HSE gives Pb on Hf's site in monoclinic HfO2 [P21/c] (in its lowest form at each charge) (remark: the supercell may bias an open shell's anisotropy; not checked against measurements) a change in formation energy per unit tensile biaxial strain in the (001) plane for charge state +1 with the Fermi level at the valence band maximum of -65 meV/% and a dE_f/dε (uniaxial stress ∥ [100], tensile ε > 0, q = +1, EF = E_VBM) of -12 meV/%. HSE predicts that Nb on Mg's site in MgO [Fm-3m] (in its lowest form at each charge) (remark: the supercell may bias an open shell's anisotropy; not checked against measurements) has a lowest (most negative or least positive) strain derivative of the formation energy among defect orientations, (001) biaxial tension, charge state +1, Fermi level at the valence band maximum of -106 meV/%, a maximum dE_f/dε over defect orientations for biaxial tensile strain in the (001) plane, q = +1, EF at the VBM of -69 meV/%, a strain derivative of the defect formation energy for uniaxial stress along [110] (tensile strain positive), charge state +1, EF at the VBM, minimum over defect orientations of -51 meV/% and a formation energy change per unit tensile strain under [110] uniaxial stress, highest value over orientations, q = +1, EF at the valence band maximum of -33 meV/%. r²SCAN gives a carbon-on-oxygen substitution in monoclinic ZrO2 [P2_1/c, monoclinic] (in its lowest form at each charge) (remark: the supercell may bias an open shell's anisotropy; not checked against measurements) a change in formation energy per unit tensile biaxial strain in the (001) plane for charge state +3 with the Fermi level at the valence band maximum of -40 meV/% and a dE_f/dε (uniaxial stress ∥ [100], tensile ε > 0, q = +3, EF = E_VBM) of 70 meV/%. DD-r2SCAN predicts that a manganese-on-tin substitution in cassiterite (SnO2) (in its lowest form at each charge) (remark: the supercell may bias an open shell's anisotropy; not checked against measurements) has a change in formation energy per unit tensile biaxial strain in the (001) plane for charge state +1 with the Fermi level at the valence band maximum of 110 meV/% and a dE_f/dε (uniaxial stress ∥ [100], tensile ε > 0, q = +1, EF = E_VBM) of 22 meV/%. r²SCAN gives a manganese-on-indium substitution in bixbyite In2O3 [Ia-3, cubic] (in its lowest form at each charge) (remark: the supercell may bias an open shell's anisotropy; not checked against measurements) a change in formation energy per unit tensile biaxial strain in the (001) plane for charge state +1 with the Fermi level at the valence band maximum of 111 meV/%, a strain derivative of the defect formation energy for uniaxial stress along [110] (tensile strain positive), charge state +1, EF at the VBM, minimum over defect orientations of 24 meV/% and a formation energy change per unit tensile strain under [110] uniaxial stress, highest value over orientations, q = +1, EF at the valence band maximum of 52 meV/%. DD-r2SCAN predicts that a zirconium-on-aluminum substitution in sapphire (Al2O3) (in its lowest form at each charge) (remark: the supercell may bias an open shell's anisotropy; not checked against measurements) has a change in formation energy per unit tensile biaxial strain in the (001) plane for charge state -1 with the Fermi level at the valence band maximum of -537 meV/% and a dE_f/dε (uniaxial stress ∥ [100], tensile ε > 0, q = -1, EF = E_VBM) of -189 meV/%. r²SCAN gives an iridium interstitial in low quartz (SiO2) (in its lowest form at each charge) (remark: the supercell may bias an open shell's anisotropy; not checked against measurements) a biaxial strain coefficient of the formation energy, (001) plane, tensile strain positive, charge state q = 0 of -95 meV/%, a strain derivative of the defect formation energy for uniaxial stress along [100] (tensile strain positive), charge state 0, minimum over defect orientations of -53 meV/% and a highest slope of formation energy vs. tensile strain among defect orientations, uniaxial stress along [100], charge 0 of -30 meV/%. DD-r2SCAN predicts that a manganese-on-gallium substitution in Ga1 In1 O4 Zn1 [P2/m, monoclinic] (with its cations ordered, in its lowest form at each charge) (remark: the supercell may bias an open shell's anisotropy; not checked against measurements) has a change in formation energy per unit tensile biaxial strain in the (001) plane for charge state +1 with the Fermi level at the valence band maximum of 33 meV/% and a dE_f/dε (uniaxial stress ∥ [100], tensile ε > 0, q = +1, EF = E_VBM) of 30 meV/%. HSE predicts that a vacancy of O next to a vacancy of Ti in anatase TiO2 [I41/amd] (in its lowest form at each charge) (remark: not checked against measurements) has a change in formation energy per unit tensile biaxial strain in the (001) plane for charge state -2 with the Fermi level at the valence band maximum of -238 meV/%, a strain derivative of the defect formation energy for uniaxial stress along [100] (tensile strain positive), charge state -2, EF at the VBM, minimum over defect orientations of -113 meV/% and a formation energy change per unit tensile strain under [100] uniaxial stress, highest value over orientations, q = -2, EF at the valence band maximum of -76 meV/%. DD-r2SCAN gives the complex formed by a fluorine-on-oxygen substitution and a lithium-on-gallium substitution in beta-Ga2O3 [C2/m, monoclinic] (in its lowest form at each charge) (remark: the supercell may bias an open shell's anisotropy; not checked against measurements) a biaxial strain coefficient of the formation energy, (001) plane, tensile strain positive, charge state q = 0 of -45 meV/% and a ∂E_form/∂ε for [100] uniaxial loading with free lateral relaxation, tensile strain positive, charge 0 of -29 meV/%. HSE predicts that Al on La's site next to interstitial O in hexagonal La2O3 [P-3m1] (in its lowest form at each charge) (remark: the supercell may bias an open shell's anisotropy; not checked against measurements) has a change in formation energy per unit tensile biaxial strain in the (001) plane for charge state +1 with the Fermi level at the valence band maximum of 188 meV/%, a strain derivative of the defect formation energy for uniaxial stress along [100] (tensile strain positive), charge state +1, EF at the VBM, minimum over defect orientations of -49 meV/% and a formation energy change per unit tensile strain under [100] uniaxial stress, highest value over orientations, q = +1, EF at the valence band maximum of 77 meV/%. HSEsol predicts that an aluminum-on-germanium substitution in quartz-type GeO2 (in its lowest form at each charge) (remark: the supercell may bias an open shell's anisotropy; not checked against measurements) has a change in formation energy per unit tensile biaxial strain in the (001) plane for charge state +1 with the Fermi level at the valence band maximum of -3 meV/%, a strain derivative of the defect formation energy for uniaxial stress along [100] (tensile strain positive), charge state +1, EF at the VBM, minimum over defect orientations of -2 meV/% and a formation energy change per unit tensile strain under [100] uniaxial stress, highest value over orientations, q = +1, EF at the valence band maximum of 1 meV/%. DD-r2SCAN gives an iron-on-silicon substitution in N2 O1 Si2 [Cmc2_1, orthorhombic] (in its lowest form at each charge) (remark: the supercell may bias an open shell's anisotropy; not checked against measurements) a change in formation energy per unit tensile biaxial strain in the (001) plane for charge state -2 with the Fermi level at the valence band maximum of -266 meV/% and a dE_f/dε (uniaxial stress ∥ [100], tensile ε > 0, q = -2, EF = E_VBM) of -156 meV/%. DD-r2SCAN predicts that a gold-on-hafnium substitution in ordered Hf0.5Zr0.5O2 [Pc, monoclinic] (an ordered alloy, in its lowest form at each charge) (remark: the supercell may bias an open shell's anisotropy; not checked against measurements) has a biaxial strain coefficient of the formation energy, (001) plane, tensile strain positive, charge state q = 0 of 15 meV/% and a ∂E_form/∂ε for [100] uniaxial loading with free lateral relaxation, tensile strain positive, charge 0 of -18 meV/%. HSE predicts that the complex formed by a nitrogen-on-oxygen substitution and an oxygen monovacancy in cubic Y2O3 (in its lowest form at each charge) (remark: the supercell may bias an open shell's anisotropy; not checked against measurements) has a lower bound over defect orientations of the formation energy change per unit tensile biaxial strain in the (001) plane, defect charge 0 of -42 meV/%, an upper bound over defect orientations of the formation energy change per unit tensile biaxial strain in the (001) plane, defect charge 0 of -26 meV/%, a strain derivative of the defect formation energy for uniaxial stress along [110] (tensile strain positive), charge state 0, minimum over defect orientations of -35 meV/% and a highest slope of formation energy vs. tensile strain among defect orientations, uniaxial stress along [110], charge 0 of 5 meV/%. DD-r2SCAN gives a nitrogen-on-oxygen substitution in zircon-type HfSiO4 (in its lowest form at each charge) (remark: the supercell may bias an open shell's anisotropy; not checked against measurements) a biaxial strain coefficient of the formation energy, (001) plane, tensile strain positive, charge state q = 0 of -49 meV/%, a strain derivative of the defect formation energy for uniaxial stress along [100] (tensile strain positive), charge state 0, minimum over defect orientations of -50 meV/% and a highest slope of formation energy vs. tensile strain among defect orientations, uniaxial stress along [100], charge 0 of 3 meV/%. r²SCAN predicts that the complex formed by a carbon-on-silicon substitution and a nitrogen monovacancy in β-Si3N4 (in its lowest form at each charge) (remark: the supercell may bias an open shell's anisotropy; not checked against measurements) has a biaxial strain coefficient of the formation energy, (001) plane, tensile strain positive, charge state q = 0 of 166 meV/%, a strain derivative of the defect formation energy for uniaxial stress along [100] (tensile strain positive), charge state 0, minimum over defect orientations of -56 meV/% and a highest slope of formation energy vs. tensile strain among defect orientations, uniaxial stress along [100], charge 0 of 208 meV/%.